Crystal, Symmetry, System, Method, Remark, Isotropic ²⁹Si hyperfine coupling a [MHz], Axial ²⁹Si hyperfine coupling b (A∥ = a + 2b) [MHz]
Si (elemental silicon), -, "substitutional selenium atom adjacent to a substitutional germanium atom (SeSi–GeSi), charge +1, spin 1/2, about C3v symmetry, nucleus: Si with 4 Si at 2.35 to 2.36 Å, 3.67 Å from the atom with the most spin, mean of 3 alike", PBEsol on HSE06 geometries, probably depends on the cell's size; the isotropic part lacks core polarization, -8.43, -0.46
3C-SiC, F-43m, "Pt on Si's site, 3C polytype, charge -1, spin 3/2, about Td symmetry, nucleus: Si with 4 C at 1.87 to 1.89 Å, 6.17 Å from the atom with the most spin, mean of 12 alike", HSE, the isotropic part lacks core polarization, -0.58, -0.25